First-principles data

According to DFT-r2SCAN, an O atom (neighbours Ga at 1.86 Å (which has 4 O), Ga at 1.94 Å (4 O), In at 2.06 Å (5 O); 2.79 Å from the defect) at interstitial H (charge -1; as H on metal; nearest metals Ga at 1.6 Å, Zn at 1.7 Å, Ga at 3.1 Å, Ga at 3.1 Å and Ga at 3.1 Å) in amorphous InGaZnO4 of low density (5.53 g/cm³) (remark: such values missed their lab check; a learned potential made the glass; usually not the lowest form at this charge) has a nuclear quadrupole coupling constant C_Q of ¹⁷O of 3.97 MHz and a quadrupolar asymmetry of 0.24.